| crystal | symmetry | theory | remark | result | lab value |
|---|---|---|---|---|---|
| MoSi2 on ZnS(001) | - | r2SCAN | - | interfacial energy 2.01 J/m² | - |
| MnP-type NiSi | Pnma | r2SCAN | - | formation energy -0.5 eV/atom | formation enthalpy -20.6 kcal/mol (298 K) |
| Ba2ZrS4(001) covered by NaF(100), coincidence cell 2 | - | r²SCAN+rVV10 | - | work per unit area to separate the interface into two free surfaces 0.377 J/m²; minimum atom–atom distance between film and substrate 2.60 Å; dipole potential step across the interface -0.836 eV | - |
| MgAl2O4(110)/cubic PbTiO3(110) heterointerface, coincidence cell 2 | - | r²SCAN+rVV10 with HSE06 band edges | - | valence band offset Ev(MgAl2O4) − Ev(PbTiO3) -0.864 eV; conduction band offset Ec(MgAl2O4) − Ec(PbTiO3) 3.70 eV | - |
| SrLa5Ga5SiO18 | P3 | r2SCAN | - | formation energy -3.0 eV/atom | - |
| Cd2SeTe(110) contacted by Mo | - | r²SCAN with HSE06 band edges | this method failed a lab check: a barrier's change between two contacts on one III–V crystal; this method failed a lab check: a barrier's change between two nitrides or other such compounds on Si or Ge | Ec − EF at the interface -0.475 eV; EF − Ev at the interface 1.57 eV | - |
| P63/mmc WB2(0001) on F-43m GaP(110) | - | r²SCAN+rVV10 | - | minimum atom–atom distance between film and substrate 2.43 Å; dipole potential step across the interface 0.298 eV | - |
| BeTe(001) contacted by GdSi | - | r²SCAN with HSE06 band edges | this method failed a lab check: a barrier's change between two contacts on one III–V crystal; this method failed a lab check: a barrier's change between two nitrides or other such compounds on Si or Ge; 4f levels left out | Ec − EF at the interface 1.17 eV; EF − Ev at the interface 1.24 eV | - |
| ThOS(001) covered by Ti(10-11) | - | r²SCAN+rVV10 | - | minimum atom–atom distance between film and substrate 2.49 Å; dipole potential step across the interface -0.595 eV | - |
| Fm-3m RbI(100) on Fm-3m SrO(100) | - | r²SCAN+rVV10 | - | work per unit area to separate the interface into two free surfaces 0.267 J/m²; minimum atom–atom distance between film and substrate 3.30 Å; dipole potential step across the interface 0.133 eV | - |
| a-Y0.6Al0.4O1.5 gate dielectric on 4H-SiC | - | r²SCAN with hybrid band edges | a learned potential made the glass | valence band offset Ev(4H-SiC) − Ev(Y0.6Al0.4O1.5) 2.31 eV | - |
| Ni(001) coating on corundum-type In2O3(0001) | - | r²SCAN+rVV10 with HSE06 band edges | - | Ec − EF at the interface -0.545 eV | - |
| NaScO2(0001)/RbDyO2(0001) heterointerface | - | r²SCAN+rVV10 with HSE06 band edges | 4f levels left out | valence band offset Ev(NaScO2) − Ev(RbDyO2) 0.556 eV; conduction band offset Ec(NaScO2) − Ec(RbDyO2) 1.31 eV | - |
| Zn(0001) coating on corundum-type Al2O3(0001) | - | r²SCAN+rVV10 | this method failed a lab check: a work of adhesion's change between two substrates | reversible work per unit area to separate the interface into two free surfaces 0.740 J/m²; work of adhesion Wad (at most 2γ_metal) 0.741 J/m²; contact angle θ 73.5 deg | - |
| MoO3(100) covered by Ar(110) | - | r²SCAN+rVV10 | - | work per unit area to separate the interface into two free surfaces 0.0927 J/m²; minimum atom–atom distance between film and substrate 3.25 Å; dipole potential step across the interface -0.121 eV | - |
| Be2C(111) covered by In(101) | - | r²SCAN+rVV10 | - | minimum atom–atom distance between film and substrate 2.73 Å; dipole potential step across the interface 0.808 eV | - |
| TeO2/BiTeBr bilayer | - | HSE06 with r²SCAN's spin-orbit shift | - | computed energy gap of TeO2 3.67 eV | - |
| 4H SiC(11-20) covered by Nb2O5(100) | - | r²SCAN+rVV10 | - | work per unit area to separate the interface into two free surfaces 2.43 J/m²; minimum atom–atom distance between film and substrate 1.67 Å; dipole potential step across the interface 0.188 eV | - |
| Re(0001) coating on β-gallia-type Ga2O3(100) | - | r²SCAN+rVV10 | - | interfacial spacing d 2.23 Å | - |
| junction between In0.625Ga0.375Sb and AlAs0.25Sb0.75 (substrate: In0.25Al0.75Sb(001)) | - | HSE06 + SOC | - | conduction band offset Ec(AlAs0.25Sb0.75) − Ec(In0.625Ga0.375Sb) 0.465 eV; valence band offset Ev(In0.625Ga0.375Sb) − Ev(AlAs0.25Sb0.75) 0.485 eV; computed energy gap of In0.625Ga0.375Sb 0.177 eV; computed energy gap of AlAs0.25Sb0.75 1.13 eV | - |
| PbO(100)/NdBO3(011) heterointerface | - | r²SCAN+rVV10 with HSE06 band edges | 4f levels left out | valence band offset Ev(PbO) − Ev(NdBO3) 0.728 eV; conduction band offset Ec(PbO) − Ec(NdBO3) -2.80 eV | - |
| GaAs(110) covered by CaO(100) | - | r²SCAN+rVV10 | - | work per unit area to separate the interface into two free surfaces 0.467 J/m²; minimum atom–atom distance between film and substrate 1.92 Å; dipole potential step across the interface -1.80 eV | - |
| junction between In0.25Ga0.75As0.8125P0.1875 and In0.4375Al0.3125Ga0.25P (substrate: GaAs(001)) | - | HSE06 + SOC | - | valence band offset Ev(In0.25Ga0.75As0.8125P0.1875) − Ev(In0.4375Al0.3125Ga0.25P) 0.644 eV; computed energy gap of In0.25Ga0.75As0.8125P0.1875 1.17 eV | - |
| Pd3P | Pnma | r2SCAN | - | formation energy -0.5 eV/atom | - |